Formula & Symmetry & System & Method & Electron affinity χ [eV] \\
\hline
TiVF6 & Fm-3m & (210) surface, ending in F (out of TiVF4) over half a plane of F, TiVF3 (out of TiVF4) and 2 F, from the bulk band edges & r2SCAN+U & 4.71 \\
(110) melilite-type Ca₂ZnGe₂O₇ surface & - & top layer Ca, then 2 O, from the bulk band edges & HSE & 2.71 \\
(001) Cu1 O6 Rh1 Sr3 surface & C2/c, #15 & top layer Sr, then O, from the bulk band edges & HSE & 2.95 \\
delafossite CuScO2 & R-3m & (01-12) surface, ending in O over CuSc, from the bulk band edges & r²SCAN & 2.36 \\
Bi3GaO6 & Cmc21 & (110) surface, ending in O over Bi, O and Ga, from the bulk band edges & r²SCAN & 2.69 \\
Li2CaGeO4 & I-42m & (001) surface, ending in half a plane of Li over 2 O, from the bulk band edges & r²SCAN & 0.26 \\
BaCaSn2O6 & Pmn21 & (010) surface, ending in 2 O over BaSn2O, from the bulk band edges & r²SCAN & 3.74 \\
(001) O8 P2 Sn3 surface & P2₁/c, #14 & top layer Sn, then O, from the bulk band edges & r²SCAN & 2.24 \\
(010) H1 O8 P2 Rb1 Zn2 surface & P1̄, #2 & top layer H, then ZnO₂, from the bulk band edges & r²SCAN & 1.86 \\
(110) Br3 Cs1 Cu1 surface & C222₁, #20 & top layer Cs, then Br, from the bulk band edges & r2SCAN+rVV10 & 4.88 \\
(110) Ag1 Ga1 Hg2 S4 surface & I4̄2m, #121 & top layer AgGaS₂, then S, from the bulk band edges & HSE & 5.07 \\
(001) Ba4 O15 Sn5 Sr1 surface & P4/mmm, #123 & top layer BaO, then SnO₂, BaO, SnO₂ and SrO, from the bulk band edges & r²SCAN & 2.28 \\
(011̄) C₁₄H₁₄CuN₄O₈ surface & P1̄, #2 & top layer H, then H (out of CH), C (out of CH), O, H (out of CH), CN, C (out of CH) and CH, from the bulk band edges & r2SCAN+rVV10 & 2.99 \\
Mn4B2S6O25 & P-3 & (10-10) surface, ending in O over O, from the bulk band edges & r2SCAN+U & 2.37 \\
(101̄) Ca1 Cu1 Te3 Y1 surface & P2₁/m, #11 & top layer Ca, then Te, from the bulk band edges & HSE & 3.12 \\
(310) Au1 Bi1 Na2 surface & Cmcm, #63 & top layer Bi, then Na, from the bulk band edges & HSE & 3.10 \\
(001) Ca1 O6 Ta2 surface & C2/m, #12 & top layer half a plane of Ca, then O, from the bulk band edges & r²SCAN & 0.68 \\
(112) Ba3 Hf2 O7 surface & I4/mmm, #139 & top layer Ba (out of BaO), then O (out of BaO) and 2 O, from the bulk band edges & HSE & -0.28 \\
(210) schafarzikite-type NiSb₂O₄ surface & - & top layer 2 O (out of Ni₂Sb₂O₄), then Sb (out of SbO₂), Sb (out of SbO₂), O, O (out of SbO₂), Ni₂SbO₂ (out of Ni₂Sb₂O₄) and SbO₂, from the bulk band edges & HSE & 3.99 \\
La2N2Se & C2/c & (31-1) surface, ending in N over La, from the bulk band edges & HSE & 1.87 \\
(101̄0) Ni3 O8 Zn2 surface & P6₃mc, #186 & top layer half a plane of O, then O, from the bulk band edges & r2SCAN+U & 6.49 \\
BaSnS3 & Pnma & (112) surface, ending in 2 S over 2 S and Sn, from the bulk band edges & r2SCAN+rVV10 & 4.39 \\
CoSi3P3 & P21 & (100) surface, ending in half a plane of Si over P, from the bulk band edges & HSE & 3.91 \\
(101) Hf1 O4 Ti1 surface & I4₁/a, #88 & top layer O, then Hf, from the bulk band edges & r²SCAN & 2.67 \\